Relaxed structures from a DFT study of vanadium (V, which isn't a vacancy) on Mg's site in MgZn3Se4 (P-43m)

They can include metastable forms and reference structures, such as a clean host or a free molecule. Learned potentials proposed many of the starting structures, and made any amorphous part.

A periodic cell (Mg5Se24VZn18, charge +2, net moment 1 μB), relaxed in HSE06:
48
Lattice="-5.7376 -5.7376 5.7376 -5.7376 5.7376 5.7376 -5.7376 0 -11.4751" pbc="T T T"
Zn -8.629 0.091 -8.579
Se -7.219 1.49 -7.174
Zn -8.558 -2.837 -5.812
Mg -5.747 0.01 -5.691
Zn -8.584 2.859 -5.65
Se -10.117 -4.327 -4.388
Se -7.229 -1.495 -4.276
Se -10.007 1.445 -4.276
Se -12.964 -1.452 -4.246
Zn -2.911 -0.082 -2.903
Zn -8.595 -0.017 -2.858
Zn -11.379 2.863 -2.857
Zn -11.534 -2.839 -2.83
Zn -5.735 2.851 -2.849
Se -7.226 -4.273 -1.511
Se -9.996 -1.507 -1.488
Se -4.307 -1.455 -1.46
Se -12.911 1.491 -1.5
Se -7.214 1.463 -1.467
Se -10.019 4.298 -1.446
Zn -8.604 -2.902 -0.004
Mg -11.435 0.001 -0.028
Mg -5.776 0.002 0.024
Zn -8.604 2.861 -0.004
Se -7.191 4.299 1.441
Se -9.984 -4.273 1.503
Se -12.904 -1.455 1.454
Se -7.212 -1.509 1.483
Se -9.994 1.463 1.46
Se -4.301 1.494 1.493
Zn -5.674 -2.841 2.822
Zn -11.474 2.85 2.841
Zn -14.3 -0.083 2.896
Zn -8.613 -0.017 2.851
Zn -5.826 2.868 2.851
Se -4.243 -1.456 4.237
Se -9.981 -1.493 4.269
Se -7.2 1.446 4.267
Se -7.092 -4.327 4.382
Se -4.38 4.36 4.381
Zn -8.626 2.856 5.64
V -5.742 -5.722 5.74
Mg -11.465 0.01 5.685
Mg -5.735 -0.012 5.732
Zn -8.651 -2.836 5.804
Se -7.099 4.353 7.095
Se -9.989 1.488 7.168
Zn -8.578 0.088 8.571

A periodic cell (Mg5Se24VZn18, charge +1, net moment 2 μB), relaxed in HSE06:
48
Lattice="-5.7376 -5.7376 5.7376 -5.7376 5.7376 5.7376 -5.7376 0 -11.4751" pbc="T T T"
Zn -8.614 0.048 -8.596
Se -7.217 1.486 -7.187
Zn -8.591 -2.859 -5.778
Mg -5.747 0.005 -5.715
Zn -8.602 2.876 -5.695
Se -10.057 -4.316 -4.326
Se -7.222 -1.487 -4.277
Se -10.008 1.46 -4.275
Zn -11.504 -2.861 -2.857
Zn -8.601 -0.009 -2.868
Zn -2.882 -0.039 -2.881
Zn -11.425 2.878 -2.87
Zn -5.733 2.856 -2.86
Se -7.214 -4.277 -1.491
Se -10.003 -1.492 -1.484
Se -4.291 -1.459 -1.467
Se -12.923 1.488 -1.492
Se -7.208 1.462 -1.468
Se -10.013 4.287 -1.455
Zn -8.604 -2.889 -0.004
Mg -11.456 0.001 -0.022
Mg -5.755 0.001 0.017
Zn -8.604 2.862 -0.004
Se -1.42 -1.406 1.416
Se -7.197 4.286 1.45
Se -9.994 -4.277 1.484
Se -12.919 -1.46 1.46
Se -7.207 -1.494 1.478
Se -10.001 1.462 1.461
Se -4.287 1.487 1.484
Zn -5.703 -2.86 2.85
Zn -14.326 -0.04 2.873
Zn -8.608 -0.01 2.86
Zn -11.475 2.856 2.853
Zn -5.782 2.878 2.864
Se -7.153 -4.315 4.319
Se -9.989 -1.485 4.271
Se -4.257 -1.457 4.253
Se -7.201 1.46 4.268
V -5.739 -5.727 5.737
Mg -11.464 0.005 5.711
Mg -5.737 -0.003 5.735
Zn -8.609 2.875 5.685
Zn -8.619 -2.859 5.77
Se -7.216 -1.458 7.217
Se -9.992 1.487 7.182
Zn -8.595 0.048 8.589
Se -10.056 -1.402 10.056

A periodic cell (Mg5Se24VZn18, net moment 3 μB), relaxed in HSE06 with forces of up to 0.13 eV/Å left:
48
Lattice="-5.7376 -5.7376 5.7376 -5.7376 5.7376 5.7376 -5.7376 0 -11.4751" pbc="T T T"
Se -7.193 1.466 -7.196
Zn -8.634 -2.895 -5.739
Mg -5.738 -0.005 -5.728
Zn -8.58 2.885 -5.744
Se -10.061 -4.326 -4.325
Se -7.224 -1.472 -4.285
Se -10.013 1.505 -4.279
Zn -11.468 -2.893 -2.896
Zn -5.745 -2.866 -2.88
Zn -8.615 0.008 -2.881
Zn -2.858 0.014 -2.855
Zn -11.485 2.901 -2.865
Se -7.204 -4.27 -1.472
Se -10.014 -1.473 -1.484
Se -4.28 -1.456 -1.475
Se -15.67 -1.449 -1.538
Se -12.932 1.474 -1.469
Se -7.202 1.466 -1.468
Se -10.004 4.285 -1.468
Zn -8.607 -2.866 -0.003
Mg -11.467 0.001 -0.013
Mg -5.747 -0.007 0.007
Zn -8.604 2.871 -0.003
Se -10.007 -4.27 1.469
Se -12.931 -1.452 1.469
Se -7.202 -1.476 1.483
Se -1.515 -1.42 1.509
Se -10.006 1.467 1.463
Se -4.282 1.466 1.46
Se -7.207 4.287 1.463
Zn -5.732 2.889 2.85
Zn -11.466 -2.864 2.874
Zn -5.746 -2.894 2.896
Zn -14.354 0.015 2.851
Zn -8.599 0.007 2.878
Zn -2.915 0.029 2.915
Se -7.158 -4.324 4.325
Se -9.991 -1.469 4.283
Se -4.297 -1.466 4.294
Se -7.201 1.507 4.275
Zn -8.583 -2.892 5.737
Mg -11.471 0.003 5.729
Mg -5.736 0.035 5.734
Zn -8.62 2.899 5.746
V -5.719 5.599 5.715
Se -7.172 -1.467 7.174
Se -10.015 1.475 7.194
Zn -8.551 0.035 8.545

A periodic cell (Mg5Se24VZn18, charge -1, net moment 4 μB), relaxed in HSE06:
48
Lattice="-5.7376 -5.7376 5.7376 -5.7376 5.7376 5.7376 -5.7376 0 -11.4751" pbc="T T T"
Se -7.217 1.464 -7.209
Mg -5.757 -0.001 -5.765
Zn -8.622 2.911 -5.774
Zn -8.634 -2.921 -5.718
Se -7.21 -1.463 -4.285
Se -10.014 1.496 -4.282
Se -9.981 -4.313 -4.236
Zn -11.454 -2.915 -2.894
Zn -5.746 -2.86 -2.867
Zn -14.317 -0.028 -2.89
Zn -8.617 0.012 -2.891
Zn -2.883 0.007 -2.897
Zn -11.512 2.907 -2.892
Se -10.016 -1.451 -1.475
Se -4.273 -1.462 -1.476
Se -12.933 1.462 -1.472
Se -7.196 1.467 -1.476
Se -10.007 4.266 -1.465
Se -7.178 -4.263 -1.432
Zn -8.606 -2.844 -0.003
Mg -11.482 0.006 -0.003
Mg -5.73 0.001 -0.002
Zn -8.604 2.866 -0.005
Se -10.034 -4.264 1.427
Se -12.939 -1.46 1.469
Se -7.195 -1.454 1.472
Se -1.477 -1.415 1.478
Se -10.011 1.468 1.469
Se -4.279 1.46 1.464
Se -7.204 4.266 1.458
Zn -11.464 -2.858 2.86
Zn -5.757 -2.918 2.89
Zn -14.328 0.009 2.891
Zn -8.594 0.012 2.885
Zn -2.892 -0.029 2.882
Zn -5.7 2.902 2.881
Se -7.233 -4.314 4.234
Se -10.003 -1.461 4.282
Se -4.297 -1.492 4.298
Se -7.197 1.496 4.277
V -5.726 -5.72 5.725
Zn -8.578 -2.919 5.713
Mg -5.735 0.014 5.734
Mg -11.455 0.002 5.762
Zn -8.583 2.917 5.769
Se -7.175 -1.489 7.171
Se -9.99 1.468 7.203
Se -9.987 -1.426 9.983

A periodic cell (Mg5Se24VZn18, charge -3), relaxed in HSE06:
48
Lattice="-5.7376 -5.7376 5.7376 -5.7376 5.7376 5.7376 -5.7376 0 -11.4751" pbc="T T T"
Se -7.006 -1.229 -10.198
Se -7.193 1.553 -7.198
Zn -9.284 -3.74 -6.294
Mg -11.31 -0.018 -5.889
Zn -8.66 2.939 -5.794
Mg -5.861 -0.01 -5.7
Se -7.296 -1.494 -4.289
Se -9.993 1.506 -4.292
Se -9.988 -4.294 -4.024
Zn -14.16 -0.063 -3.026
Zn -11.481 2.99 -2.983
Zn -8.547 0.024 -2.896
Zn -3.02 -0.001 -2.884
Zn -11.422 -2.815 -2.815
Zn -5.856 -2.777 -2.847
Se -12.818 1.464 -1.597
Se -15.674 -1.327 -1.53
Se -7.23 -4.222 -1.367
Se -4.346 -1.461 -1.419
Se -10.004 -1.355 -1.417
Se -7.201 1.52 -1.43
Se -10.047 4.267 -1.387
Mg -11.496 0.084 0.027
Zn -8.601 -2.73 0.081
Mg -5.795 0.007 0.088
Zn -8.627 2.886 0.059
Se -10.091 -4.228 1.414
Se -4.295 1.55 1.45
Se -12.967 -1.41 1.483
Se -10.054 1.527 1.536
Se -7.224 4.315 1.504
Se -7.172 -1.478 1.556
Zn -8.563 0.022 2.825
Zn -2.782 0.068 2.778
Zn -11.49 -2.824 2.869
Zn -5.675 2.933 2.938
Zn -14.345 -0.006 3.001
Zn -5.198 -3.837 3.498
Se -4.13 -1.378 4.11
Se -7.48 -4.285 4.24
Se -10.067 -1.368 4.251
Se -7.172 1.504 4.271
V -5.542 -5.412 5.524
Zn -8.669 -2.814 5.693
Zn -8.484 3.013 5.736
Mg -11.481 0.061 5.788
Se -7.049 -1.517 7.048
Se -9.837 1.446 7.068

A periodic cell (Mg5Se24VZn18, charge -3, net moment 4 μB), relaxed in HSE06:
48
Lattice="-5.7376 -5.7376 5.7376 -5.7376 5.7376 5.7376 -5.7376 0 -11.4751" pbc="T T T"
Se -7.041 -1.284 -10.161
Se -7.156 1.53 -7.223
Zn -9.261 -3.603 -6.279
Mg -11.355 0.033 -5.845
Zn -8.622 2.897 -5.791
Mg -5.853 -0.03 -5.71
Se -7.297 -1.504 -4.292
Se -9.979 1.511 -4.271
Se -9.976 -4.314 -4.032
Zn -14.221 -0.079 -2.962
Zn -11.492 2.978 -2.968
Zn -8.544 0.018 -2.895
Zn -3.02 0.003 -2.907
Zn -11.401 -2.815 -2.844
Zn -5.846 -2.771 -2.845
Se -12.839 1.45 -1.571
Se -15.693 -1.447 -1.517
Se -7.213 -4.209 -1.355
Se -4.332 -1.461 -1.427
Se -10.002 -1.351 -1.419
Se -7.197 1.517 -1.439
Se -10.037 4.262 -1.401
Mg -11.491 0.077 0.041
Zn -8.624 2.88 0.044
Zn -8.602 -2.725 0.079
Mg -5.801 -0.01 0.071
Se -10.101 -4.224 1.397
Se -4.279 1.528 1.397
Se -12.971 -1.419 1.48
Se -10.05 1.534 1.531
Se -7.224 4.296 1.497
Se -7.17 -1.481 1.563
Zn -8.569 0.02 2.822
Zn -2.769 0.081 2.752
Zn -11.487 -2.822 2.863
Zn -5.682 2.889 2.894
Zn -14.324 0.006 3.006
Zn -5.196 -3.667 3.496
Se -4.157 -1.284 4.144
Se -7.458 -4.313 4.216
Se -10.063 -1.372 4.249
Se -7.196 1.511 4.259
V -5.543 -5.407 5.529
Zn -8.628 -2.82 5.665
Mg -11.484 0.047 5.791
Zn -8.5 2.999 5.75
Se -7.077 -1.497 7.076
Se -9.858 1.431 7.098

A periodic cell (Mg5Se24VZn18, charge -2, net moment 5 μB), relaxed in HSE06:
48
Lattice="-5.7376 -5.7376 5.7376 -5.7376 5.7376 5.7376 -5.7376 0 -11.4751" pbc="T T T"
Se -7.187 1.435 -7.242
Se -10.042 4.273 -7.165
Mg -5.723 0.008 -5.771
Zn -8.619 2.865 -5.806
Zn -8.642 -2.902 -5.717
Se -10.013 -4.288 -4.286
Se -7.184 -1.438 -4.28
Se -10.01 1.476 -4.286
Zn -11.446 -2.905 -2.916
Zn -5.738 -2.84 -2.854
Zn -8.608 0.02 -2.884
Zn -11.528 2.882 -2.905
Zn -14.379 -0.062 -2.822
Zn -2.839 0.033 -2.846
Se -4.252 -1.469 -1.46
Se -10.015 -1.429 -1.462
Se -12.957 1.454 -1.458
Se -7.189 1.477 -1.469
Se -10.008 4.26 -1.485
Se -7.194 -4.25 -1.446
Zn -8.604 -2.822 -0.002
Mg -11.502 0.007 0.004
Mg -5.713 0.003 -0.008
Zn -8.605 2.883 -0.006
Se -10.016 -4.251 1.441
Se -4.252 1.448 1.448
Se -12.959 -1.47 1.453
Se -7.194 -1.434 1.464
Se -10.022 1.479 1.462
Se -7.203 4.257 1.48
Zn -11.473 -2.841 2.847
Zn -2.831 -0.065 2.816
Zn -14.367 0.034 2.839
Zn -5.761 -2.911 2.916
Zn -8.603 0.022 2.877
Zn -5.683 2.873 2.894
Se -7.199 -4.289 4.285
Se -4.274 -1.473 4.276
Se -10.032 -1.433 4.272
Se -7.202 1.475 4.282
V -5.724 -5.702 5.723
Zn -8.573 -2.896 5.707
Mg -5.737 -0.016 5.736
Mg -11.488 0.011 5.768
Zn -8.588 2.873 5.8
Se -7.159 4.287 7.149
Se -7.2 -1.473 7.196
Se -10.02 1.44 7.234

A periodic cell (Mg5Se24VZn18, charge -3, net moment 4 μB), relaxed in HSE06:
48
Lattice="-5.7376 -5.7376 5.7376 -5.7376 5.7376 5.7376 -5.7376 0 -11.4751" pbc="T T T"
Se -7.206 1.417 -7.255
Se -10.065 4.267 -7.144
V -11.447 -5.629 -5.759
Mg -5.726 0.005 -5.781
Zn -8.61 2.861 -5.805
Zn -8.633 -2.903 -5.725
Se -10.006 -4.24 -4.255
Se -12.934 -1.471 -4.276
Se -7.187 -1.445 -4.293
Se -10.016 1.478 -4.284
Zn -11.459 -2.888 -2.881
Zn -5.731 -2.849 -2.86
Zn -8.601 0.019 -2.889
Zn -2.846 0.053 -2.88
Zn -11.547 2.872 -2.891
Zn -14.395 -0.09 -2.806
Se -4.237 -1.471 -1.473
Se -10.018 -1.42 -1.463
Se -12.97 1.425 -1.457
Se -7.183 1.463 -1.462
Se -10.018 4.248 -1.487
Se -7.178 -4.238 -1.426
Zn -8.606 -2.823 0.001
Mg -11.511 -0.006 0.016
Mg -5.704 -0.015 -0.021
Zn -8.6 2.876 -0.005
Se -10.037 -4.236 1.425
Se -4.234 1.412 1.445
Se -12.98 -1.465 1.461
Se -7.189 -1.426 1.469
Se -10.026 1.468 1.454
Se -7.188 4.245 1.483
Zn -2.82 -0.105 2.803
Zn -5.752 -2.902 2.891
Zn -11.487 -2.843 2.851
Zn -8.607 0.023 2.879
Zn -14.361 0.052 2.872
Zn -5.661 2.855 2.871
Se -7.21 -4.244 4.268
Se -4.282 -1.476 4.279
Se -10.029 -1.434 4.279
Se -7.198 1.479 4.279
Zn -8.588 -2.888 5.717
Mg -5.74 -0.004 5.736
Mg -11.483 0.008 5.78
Zn -8.593 2.876 5.797
Se -7.13 4.294 7.12
Se -10.002 1.43 7.245

A periodic cell (Mg5Se24VZn18, charge +3), relaxed in DD-RSH-CAM:
48
Lattice="-5.7376 -5.7376 5.7376 -5.7376 5.7376 5.7376 -5.7376 0 -11.4751" pbc="T T T"
Se -7.219 1.484 -7.155
Zn -8.521 -2.808 -5.843
Mg -5.758 0.009 -5.671
Zn -8.556 2.834 -5.599
Se -10.157 -4.398 -4.421
Se -7.23 -1.498 -4.271
Se -10.022 1.431 -4.287
Zn -2.95 -0.118 -2.937
Zn -8.595 -0.016 -2.855
Zn -11.57 -2.806 -2.788
Zn -11.328 2.838 -2.819
Zn -5.738 2.842 -2.847
Se -7.214 -4.279 -1.504
Se -9.992 -1.512 -1.487
Se -12.891 1.483 -1.492
Se -7.217 1.461 -1.464
Se -4.328 -1.441 -1.447
Se -10.032 4.319 -1.425
Zn -8.606 -2.921 -0.004
Mg -11.408 0 -0.03
Mg -5.805 -0.002 0.022
Zn -8.604 2.859 -0.002
Se -1.32 -1.298 1.318
Se -12.884 -1.44 1.44
Se -7.178 4.319 1.423
Se -9.996 -4.28 1.497
Se -7.219 -1.514 1.481
Se -9.992 1.459 1.457
Se -4.322 1.482 1.483
Zn -5.639 -2.806 2.78
Zn -8.614 -0.017 2.848
Zn -11.471 2.841 2.839
Zn -5.875 2.842 2.815
Zn -14.257 -0.122 2.935
Zn -2.924 0.13 2.924
Se -4.25 -1.452 4.245
Se -9.983 -1.494 4.265
Se -7.185 1.432 4.277
Se -7.053 -4.399 4.416
Zn -8.653 2.833 5.588
V -5.74 -5.713 5.738
Mg -11.454 0.01 5.668
Mg -5.735 -0.021 5.733
Zn -8.69 -2.808 5.834
Se -7.22 -1.451 7.219
Se -9.988 1.485 7.151
Zn -8.544 0.127 8.54
Se -10.158 -1.291 10.155

A periodic cell (Mg5Se24VZn18, charge +2, net moment 1 μB), relaxed in DD-RSH-CAM:
48
Lattice="-5.7376 -5.7376 5.7376 -5.7376 5.7376 5.7376 -5.7376 0 -11.4751" pbc="T T T"
Zn -8.627 0.089 -8.581
Se -7.208 1.479 -7.168
Se -10.105 4.363 -7.078
Zn -8.555 -2.831 -5.814
Mg -5.744 0.01 -5.689
Zn -8.58 2.852 -5.648
Se -10.107 -4.332 -4.404
Se -7.22 -1.484 -4.281
Se -12.956 -1.446 -4.251
Se -10.015 1.436 -4.281
Zn -2.908 -0.079 -2.9
Zn -8.595 -0.015 -2.858
Zn -11.382 2.862 -2.858
Zn -11.533 -2.84 -2.83
Zn -5.736 2.853 -2.85
Se -7.22 -4.279 -1.505
Se -10.002 -1.501 -1.482
Se -4.313 -1.446 -1.452
Se -12.906 1.484 -1.494
Se -7.208 1.458 -1.459
Se -10.029 4.306 -1.441
Zn -8.605 -2.902 -0.004
Mg -11.434 0.002 -0.029
Mg -5.777 0.003 0.024
Zn -8.604 2.864 -0.004
Se -12.898 -1.447 1.446
Se -7.182 4.306 1.436
Se -9.991 -4.279 1.497
Se -7.206 -1.504 1.477
Se -10 1.458 1.453
Se -4.305 1.486 1.486
Zn -5.675 -2.843 2.823
Zn -11.473 2.852 2.842
Zn -14.303 -0.08 2.894
Zn -8.612 -0.015 2.85
Zn -5.824 2.867 2.852
Se -4.252 -1.449 4.242
Se -9.991 -1.482 4.274
Se -7.192 1.437 4.272
Se -7.103 -4.333 4.399
Zn -8.631 2.849 5.638
V -5.741 -5.723 5.741
Mg -11.468 0.01 5.683
Mg -5.735 -0.014 5.733
Zn -8.654 -2.83 5.806
Se -7.11 4.356 7.078
Se -10 1.476 7.162
Zn -8.582 0.086 8.573

A periodic cell (Mg5Se24VZn18, charge +1, net moment 2 μB), relaxed in DD-RSH-CAM:
48
Lattice="-5.7376 -5.7376 5.7376 -5.7376 5.7376 5.7376 -5.7376 0 -11.4751" pbc="T T T"
Zn -8.617 0.045 -8.594
Se -7.207 1.473 -7.182
Zn -8.59 -2.859 -5.777
Mg -5.745 0.004 -5.716
Zn -8.599 2.872 -5.699
Se -10.056 -4.318 -4.325
Se -7.212 -1.477 -4.286
Se -10.015 1.456 -4.283
Zn -11.503 -2.86 -2.855
Zn -8.601 -0.006 -2.868
Zn -2.885 -0.035 -2.884
Zn -11.429 2.875 -2.867
Zn -5.733 2.857 -2.861
Se -7.203 -4.283 -1.481
Se -10.011 -1.482 -1.474
Se -4.296 -1.451 -1.458
Se -12.917 1.475 -1.481
Se -7.201 1.456 -1.461
Se -10.021 4.293 -1.45
Zn -8.604 -2.888 -0.005
Mg -11.456 0 -0.02
Mg -5.756 0.001 0.014
Zn -8.604 2.863 -0.003
Se -1.415 -1.403 1.411
Se -7.189 4.292 1.445
Se -10.005 -4.283 1.473
Se -12.914 -1.453 1.452
Se -7.199 -1.483 1.469
Se -10.009 1.456 1.454
Se -4.292 1.474 1.474
Zn -5.705 -2.86 2.848
Zn -14.323 -0.036 2.877
Zn -8.608 -0.007 2.861
Zn -11.475 2.858 2.854
Zn -5.779 2.875 2.861
Se -7.154 -4.317 4.319
Se -9.999 -1.474 4.28
Se -4.27 -1.451 4.265
Se -7.194 1.455 4.276
V -5.738 -5.723 5.736
Mg -11.465 0.005 5.713
Mg -5.737 -0.002 5.736
Zn -8.612 2.872 5.689
Zn -8.621 -2.859 5.768
Se -7.204 -1.452 7.206
Se -10.001 1.473 7.176
Zn -8.592 0.046 8.587
Se -10.059 -1.401 10.059

A periodic cell (Mg5Se24VZn18, net moment 3 μB), relaxed in DD-RSH-CAM:
48
Lattice="-5.7376 -5.7376 5.7376 -5.7376 5.7376 5.7376 -5.7376 0 -11.4751" pbc="T T T"
Se -7.182 1.456 -7.19
Zn -8.626 -2.888 -5.739
Mg -5.736 -0.007 -5.728
Zn -8.57 2.877 -5.741
Se -10.042 -4.307 -4.306
Se -7.214 -1.462 -4.288
Se -10.018 1.5 -4.283
Zn -11.468 -2.885 -2.888
Zn -5.744 -2.868 -2.881
Zn -8.614 0.01 -2.88
Zn -2.866 0.016 -2.863
Zn -11.482 2.893 -2.855
Se -15.65 -1.474 -1.558
Se -7.194 -4.273 -1.463
Se -10.017 -1.463 -1.474
Se -4.288 -1.451 -1.472
Se -12.925 1.464 -1.458
Se -7.197 1.46 -1.463
Se -10.007 4.29 -1.46
Zn -8.607 -2.867 -0.003
Mg -11.466 0.001 -0.01
Mg -5.749 -0.008 0.003
Zn -8.604 2.869 -0.003
Se -4.289 1.457 1.449
Se -10.017 -4.273 1.459
Se -7.199 -1.466 1.472
Se -12.923 -1.446 1.466
Se -1.534 -1.445 1.529
Se -10.011 1.461 1.458
Se -7.203 4.293 1.455
Zn -5.735 2.881 2.84
Zn -11.467 -2.865 2.875
Zn -5.747 -2.886 2.887
Zn -14.346 0.016 2.86
Zn -8.599 0.01 2.877
Zn -2.921 0.034 2.921
Se -7.177 -4.306 4.306
Se -10.001 -1.46 4.286
Se -4.305 -1.46 4.301
Se -7.196 1.501 4.28
Zn -8.591 -2.884 5.737
Mg -11.473 0.001 5.728
Mg -5.736 0.037 5.734
Zn -8.629 2.891 5.743
V -5.719 5.597 5.715
Se -7.164 -1.461 7.166
Se -10.027 1.466 7.188
Zn -8.544 0.04 8.539

A periodic cell (Mg5Se24VZn18, charge -1, net moment 4 μB), relaxed in DD-RSH-CAM:
48
Lattice="-5.7376 -5.7376 5.7376 -5.7376 5.7376 5.7376 -5.7376 0 -11.4751" pbc="T T T"
Se -7.211 1.458 -7.2
Mg -5.756 -0.003 -5.766
Zn -8.618 2.908 -5.771
Zn -8.629 -2.917 -5.718
Se -7.202 -1.456 -4.291
Se -10.018 1.489 -4.286
Se -9.97 -4.298 -4.222
Zn -11.456 -2.909 -2.888
Zn -5.747 -2.863 -2.868
Zn -14.312 -0.024 -2.895
Zn -8.617 0.012 -2.89
Zn -2.888 0.009 -2.902
Zn -11.51 2.904 -2.89
Se -4.282 -1.458 -1.473
Se -10.022 -1.444 -1.466
Se -12.925 1.457 -1.465
Se -7.191 1.459 -1.471
Se -10.01 4.27 -1.457
Se -7.17 -4.269 -1.423
Zn -8.606 -2.845 -0.003
Mg -11.482 0.006 -0.001
Mg -5.73 0.001 -0.005
Zn -8.605 2.862 -0.005
Se -10.042 -4.27 1.419
Se -7.2 4.27 1.45
Se -12.93 -1.456 1.466
Se -7.19 -1.447 1.463
Se -1.49 -1.427 1.491
Se -10.016 1.46 1.465
Se -4.287 1.454 1.457
Zn -11.463 -2.861 2.862
Zn -5.757 -2.913 2.886
Zn -14.322 0.01 2.895
Zn -8.594 0.011 2.885
Zn -2.896 -0.025 2.886
Zn -5.704 2.898 2.877
Se -7.247 -4.3 4.223
Se -10.011 -1.454 4.288
Se -4.304 -1.484 4.305
Se -7.193 1.488 4.281
V -5.723 -5.723 5.722
Zn -8.583 -2.913 5.715
Mg -5.735 0.017 5.734
Mg -11.455 0.001 5.763
Zn -8.586 2.914 5.766
Se -7.167 -1.482 7.164
Se -9.996 1.463 7.195
Se -9.973 -1.442 9.968

A periodic cell (Mg5Se24VZn18, charge -3), relaxed in DD-RSH-CAM:
48
Lattice="-5.7376 -5.7376 5.7376 -5.7376 5.7376 5.7376 -5.7376 0 -11.4751" pbc="T T T"
Se -7.011 -1.239 -10.193
Se -7.17 1.545 -7.205
Zn -9.26 -3.672 -6.275
Mg -11.326 0.008 -5.873
Zn -8.644 2.921 -5.795
Mg -5.867 -0.025 -5.715
Se -7.303 -1.506 -4.321
Se -9.999 1.514 -4.288
Se -9.967 -4.29 -4.002
Zn -14.198 -0.057 -2.992
Zn -11.488 2.998 -2.972
Zn -5.86 -2.784 -2.861
Zn -8.553 0.015 -2.911
Zn -3.032 0 -2.901
Zn -11.414 -2.799 -2.82
Se -12.808 1.452 -1.586
Se -7.207 -4.227 -1.35
Se -4.359 -1.459 -1.431
Se -9.996 -1.345 -1.401
Se -7.197 1.496 -1.432
Se -10.044 4.264 -1.38
Mg -11.491 0.08 0.036
Zn -8.595 -2.739 0.088
Mg -5.793 -0.006 0.084
Zn -8.621 2.871 0.055
Se -10.112 -4.243 1.389
Se -4.291 1.535 1.417
Se -12.966 -1.405 1.482
Se -10.047 1.511 1.535
Se -7.221 4.313 1.496
Se -7.147 -1.489 1.563
Zn -8.549 0.013 2.835
Zn -2.775 0.082 2.766
Zn -11.491 -2.835 2.863
Zn -5.675 2.91 2.914
Zn -14.331 -0.004 3.021
Zn -5.205 -3.773 3.495
Se -4.142 -1.322 4.129
Se -7.488 -4.3 4.228
Se -10.081 -1.364 4.246
Se -7.175 1.513 4.279
V -5.544 -5.402 5.54
Zn -8.66 -2.804 5.675
Zn -8.498 3.02 5.739
Mg -11.478 0.052 5.794
Se -7.061 -1.496 7.053
Se -9.852 1.444 7.065
Se -9.951 -1.382 9.952

A periodic cell (Mg5Se24VZn18, charge -3, net moment 4 μB), relaxed in DD-RSH-CAM:
48
Lattice="-5.7376 -5.7376 5.7376 -5.7376 5.7376 5.7376 -5.7376 0 -11.4751" pbc="T T T"
Se -7.052 -1.298 -10.154
Se -7.142 1.529 -7.224
Zn -9.246 -3.539 -6.26
Mg -11.374 0.05 -5.827
Zn -8.615 2.891 -5.79
Mg -5.86 -0.042 -5.725
Se -12.822 -1.474 -4.386
Se -7.303 -1.519 -4.324
Se -9.987 1.513 -4.269
Se -9.963 -4.314 -4.022
Zn -11.494 2.977 -2.957
Zn -11.394 -2.804 -2.85
Zn -5.85 -2.786 -2.862
Zn -14.247 -0.053 -2.934
Zn -8.55 0.004 -2.909
Zn -3.027 -0.003 -2.924
Se -12.825 1.45 -1.548
Se -4.344 -1.461 -1.436
Se -9.994 -1.347 -1.404
Se -7.193 1.49 -1.44
Se -10.036 4.261 -1.395
Se -7.194 -4.222 -1.346
Mg -11.487 0.07 0.044
Zn -8.62 2.864 0.039
Zn -8.594 -2.741 0.084
Mg -5.795 -0.02 0.068
Se -10.117 -4.244 1.378
Se -4.281 1.526 1.374
Se -12.96 -1.42 1.48
Se -10.045 1.512 1.528
Se -7.22 4.294 1.485
Se -7.146 -1.492 1.562
Zn -2.767 0.102 2.743
Zn -8.556 0.007 2.831
Zn -11.484 -2.837 2.864
Zn -5.681 2.881 2.883
Zn -14.312 0.002 3.014
Zn -5.203 -3.603 3.495
Se -7.463 -4.316 4.197
Se -10.07 -1.37 4.25
Se -4.171 -1.238 4.158
Se -7.196 1.515 4.267
V -5.554 -5.405 5.546
Zn -8.611 -2.814 5.658
Zn -8.516 2.999 5.747
Mg -11.478 0.04 5.794
Se -9.876 1.434 7.09
Se -9.965 -1.459 9.966

A periodic cell (Mg5Se24VZn18, charge -2, net moment 5 μB), relaxed in DD-RSH-CAM:
48
Lattice="-5.7376 -5.7376 5.7376 -5.7376 5.7376 5.7376 -5.7376 0 -11.4751" pbc="T T T"
Se -10.032 -1.458 -7.179
Se -7.178 1.416 -7.238
Mg -5.719 -0.003 -5.77
Zn -8.584 2.849 -5.793
Zn -8.603 -2.869 -5.729
V -11.459 5.721 -5.746
Se -10.014 -4.221 -4.288
Se -7.177 -1.429 -4.289
Se -10.01 1.48 -4.284
Zn -11.46 -2.869 -2.879
Zn -5.742 -2.857 -2.863
Zn -8.597 0.028 -2.873
Zn -2.842 0.053 -2.852
Zn -11.513 2.871 -2.876
Zn -14.357 -0.066 -2.845
Se -4.255 -1.462 -1.465
Se -10.017 -1.427 -1.454
Se -12.95 1.437 -1.457
Se -10.002 4.271 -1.487
Se -7.183 -4.263 -1.436
Se -7.172 1.467 -1.445
Zn -8.602 -2.847 0.003
Mg -11.506 -0.007 0.002
Mg -5.713 -0.012 -0.005
Zn -8.604 2.868 -0.002
Se -10.028 -4.268 1.437
Se -4.255 1.43 1.444
Se -10.042 1.47 1.442
Se -12.961 -1.464 1.451
Se -7.189 -1.431 1.459
Se -7.2 4.266 1.48
Zn -2.853 -0.07 2.84
Zn -14.358 0.06 2.839
Zn -11.477 -2.858 2.851
Zn -5.75 -2.879 2.88
Zn -8.612 0.03 2.864
Zn -5.702 2.853 2.864
Se -7.201 -4.23 4.289
Se -10.037 -1.429 4.279
Se -7.205 1.477 4.283
Se -4.267 4.232 4.267
Zn -8.607 -2.862 5.723
Mg -5.736 0.017 5.736
Mg -11.491 0 5.767
Zn -8.623 2.857 5.782
Se -7.179 -1.454 7.177
Se -10.027 1.421 7.229
Se -7.206 4.249 7.186
